| Formula | Symmetry | Case | Theory | Remark | Result |
|---|---|---|---|---|---|
| formation of [Sb(C3H2O4)(OH)2(H2O)]⁻ from [Sb(C3H2O4)(OH)(H2O)] and H2O in aqueous solution with release of H⁺ | - | ligand, in any protonation state: malonate | PBE0-D3(BJ)/SMD//B3LYP-D4 with no outer waters and a literature proton hydration energy | the same calculation in ωB97M-V/SMD missed its lab check; the method's mean absolute error on like measurements is 4.1 log units | pKa at 25 °C 7.5 |
| the reaction SiClI* → SiCl* + I* on Si-terminated tetragonal WSi2(112) | - | - | r2SCAN+rVV10//rev-vdW-DF2 | the same calculation in rev-vdW-DF2 missed its lab check; the saddle is mainly another motion than the bond's breaking | activation barrier from the adsorbed reactant 0.10 eV |
| HfO2 | No. 14 | baddeleyite structure, axes a < b < c, β = 100°, in uniaxial strain normal to (010), lateral lattice held | r2SCAN meta-GGA | - | true tensile stress (at 1.2% tensile strain) 5.18 GPa; true tensile stress (at 3% tensile strain) 12.3 GPa; true tensile stress (at 6% tensile strain) 21.7 GPa; true tensile stress (at 7.5% tensile strain) 24.5 GPa; true tensile stress (at 8.5% tensile strain) 25.1 GPa; true tensile stress (at 9% tensile strain) 24.9 GPa |
| AgInLi2 | No. 216 | (111) top surface, current along [10-1], single crystal with fully diffuse surfaces | r2SCAN + a Boltzmann size-effect model | not checked against measurements; its bulk resistivity comes from a calculation that missed its lab check | thin-film resistivity at 295 K (5 nm thick) 17.7 μΩ cm; thin-film resistivity at 295 K (10 nm thick) 12.8 μΩ cm; thin-film resistivity at 295 K (20 nm thick) 10.2 μΩ cm |
| gas-phase dissociative ionization e⁻ + Ru(CO)3(NCMe) → Ru(CO)2(NCMe) + CO⁺ + 2 e⁻ | - | NCMe: acetonitrile | r2SCAN-D4//ωB97X-D3(BJ) | not checked against measurements | thermochemical threshold energy at 0 K 15.75 eV |
| a-InGaZnO4 model prepared by cooling at 3 K/ps | - | O atom (bonded to 2 In, 1 Ga and 1 Zn; 2.80 Å from the defect) at interstitial H (charge -1; as H on metal; nearest metals Zn at 1.6 Å, Ga at 2.0 Å, Zn at 2.2 Å, Zn at 2.8 Å and Ga at 2.9 Å) | r2SCAN meta-GGA | not checked against measurements; a learned potential made the glass; usually not the lowest form at this charge; without the cell's charged background, about 0.2 eV higher per unit of positive charge; with the core hole its sign may differ | initial-state O 1s binding-energy shift (relative to its element's mean in the defect-free film) -0.16 eV; initial-state O 1s binding-energy shift (relative to the same atom without the defect) 0.24 eV |
| gas-phase dissociation InMe2(OtBu)⁺ → InMe(OtBu) + CH3⁺ | - | - | ωB97M-V//ωB97X-D3(BJ) | not checked against measurements | dissociation energy at 0 K 4.36 eV |
| free pair of neutral phosphorus and xenon atoms | - | lowest electronic state found, classical scattering by the repulsive part of the potential, by centre-of-mass energy | scalar-relativistic ωB97M-V | not checked against measurements | momentum-transfer cross section (at 100 eV) 4.72 Å²; momentum-transfer cross section (at 300 eV) 2.71 Å²; momentum-transfer cross section (at 1000 eV) 1.34 Å²; momentum-transfer cross section (at 3000 eV) 0.632 Å² |
| clean Si(100)-p(2×2) surface with asymmetric dimers | - | S atom (bonded to 2 H, and to Si of the surface) of intact adsorbed H2S, coverage 0.85 per nm² | PBEsol ΔSCF on r2SCAN+rVV10 geometries | not checked against measurements; at best metastable, as a reacted form is lower | core-level S 2p3/2 binding-energy shift (relative to S bonded to 2 H in gaseous H2S) -0.84 eV |
| 4H-SiC | P63mc | B on C's site next to interstitial O, 4H polytype, charge -1, Cs symmetry, atom: the defect's O, with 1 B and 2 Si as neighbours | r2SCAN meta-GGA | - | on-site force constant (stiffest axis, with all other atoms held) 67.1 eV/Å²; on-site force constant (middle axis, with all other atoms held) 16.4 eV/Å²; on-site force constant (softest axis, with all other atoms held) 2.60 eV/Å² |
| NH4⁺-assisted cleavage by F⁻ of the Si–O bond in a SiF3-OSiH3 cluster representing SiO2 in water | - | 3 further explicit waters, etchant at 1 mol/L, its parts already together, associative path | DLPNO-CCSD(T)/CBS//B3LYP-D4 plus ωB97M-V/SMD solvation | this method missed its lab check | Gibbs energy of the fourth transition state relative to the separated reactants (Si-O breaks, 25 °C) 7.8 kJ/mol; Gibbs energy of the product complex relative to the separated reactants (25 °C) -14.8 kJ/mol |
| Ti-doped m-HfO2 (P21/c), 6.25 cat% Ti | - | clamped to the polar phase's (111) plane at 0% biaxial strain, in its own lowest orientation, one quasi-random Hf30Ti2O64 cell | DFT (PBEsol) | not checked against measurements; the monoclinic phase is strongly distorted | shortest edge of the pseudocubic cell 5.033 Å; middle edge of the pseudocubic cell 5.144 Å; longest edge of the pseudocubic cell 5.377 Å |
| an N vacancy near the interface of Si3N4 on the polar faces of GaN | - | 1.5 Å into the amorphous Si3N4 from interface 1, the Ga face, (0001), of GaN against Si3N4, at a site bonded to 1 Ga + 2 Si, Fermi level at the VBM of GaN, against N2 molecules | HSE06 hybrid DFT | one site in one model; the defect moves or rebonds away from this site; not checked against measurements | formation energy (charge +1) 0.14 eV; formation energy (charge 0) 2.71 eV; formation energy (charge -1) 4.75 eV |
| (Sr, Si)-codoped w-AlN with Sr on 12.5% and Si on 12.5% of cation sites | - | stress-free, one quasi-random Al36Sr6Si6N48 cell | r2SCAN+rVV10 | this method missed its lab check | optical permittivity perpendicular to c 4.59; optical permittivity along c 4.66 |
| monoclinic O2Zr | - | Cu_Zr defect, charge -2, spin 1/2, about C1 symmetry, nucleus: Zr with 7 O at 1.99 to 2.29 Å, 3.75 Å from the atom with the most spin | HSE06 hybrid DFT | hardly checked against measurements for such a metal; the isotropic part lacks core polarization | axial ⁹¹Zr hyperfine coupling b (A∥ = a + 2b) -0.77 MHz |
| e + TiCl(OH)2 → OH + TiCl(OH)+ + 2e (dissociative ionization, gas phase) | - | - | B2GP-PLYP-D3(BJ)//ωB97X-D3(BJ) | not checked against measurements | thermochemical threshold energy at 0 K 12.46 eV |
| gas-phase reaction e + Ru(O)H2 → Ru(O)H + H⁺ + 2e | - | - | CCSD(T)//ωB97X-D3(BJ) | not checked against measurements; some of this molecule's thresholds have a large triples correction | thermochemical threshold energy at 0 K 16.38 eV |
| initially clean InP(110) with 8.2 adsorbed HCl molecules per nm² | - | 1.47 nm² cell | r2SCAN+rVV10 | a rebuilt layer, which a real surface needn't reach | mean Bader charge before the modification (surface In bonded to 1 Cl of the added atoms) 0.93 e; mean Bader charge after the modification (surface In bonded to 1 Cl of the added atoms) 1.09 e; mean length of the intact back bonds to P before the modification (surface In bonded to 1 Cl of the added atoms) 2.563 Å; mean length of the intact back bonds to P after the modification (surface In bonded to 1 Cl of the added atoms) 2.526 Å |
| B2 AlNi | No. 221 | Cr_Ni defect | DFT (PBEsol) | it may have changed its form; not checked against measurements | change in formation energy at -2% biaxial strain in the (001) plane 28 meV |
| a-InGaO (In:Ga = 1:1) | - | In atom (bonded to 5 O; 3.58 Å from the defect) at an O vacancy (charge 0; the missing O was bonded to 3 Ga; nearest metals Ga at 1.5 Å, Ga at 1.7 Å, Ga at 2.5 Å, In at 3.0 Å and Ga at 3.3 Å) | r2SCAN meta-GGA | such values missed their lab check, which had only other elements; a learned potential made the glass | quadrupole coupling C_Q of ¹¹⁵In 71 MHz; field-gradient asymmetry η 0.79 |
| the gas-phase dissociative ionization e⁻ + SnF(NH2) → SnF⁺ + NH2 + 2 e⁻ | - | - | PBE0-D3(BJ)//ωB97X-D3(BJ) | not checked against measurements | thermochemical threshold energy at 0 K 10.54 eV |
| B-doped Σ5 (310)[001] symmetric tilt grain boundary in bcc Mo | - | interstitial, 6.37 solute atoms per nm² | PBEsol + Landauer transport | the same calculation in r2SCAN missed its lab check on pure metals' clean boundaries; the solute changed the boundary's structure | specific resistance added to the clean boundary's 0.728 fΩ m²; specific resistance 1.36 fΩ m²; mean electron reflection probability 63.3 %; Landauer conductance per area 0.4641 ×10¹⁵ S/m² |
| densified amorphous SiO2 | - | one Kr atom, at one cell's lowest site, centred 2.73 Å from the nearest atom of the undisturbed glass, closest contact Kr to O 2.93 Å | r2SCAN+rVV10 | not checked against measurements; the glass is a bond-switching model | solution energy (from the free gas, negative if bound) 0.23 eV; zero-point correction to the solution energy 0.02 eV |
| a single Cu adatom on one layer of pseudomorphic Ag on Ru(0001) | - | - | DFT (PBEsol) | the same calculation in r2SCAN+rVV10 missed its lab check on metal adatoms; the added element's arrangement is assumed | adsorption energy from the free atom (negative if bound) -2.781 eV |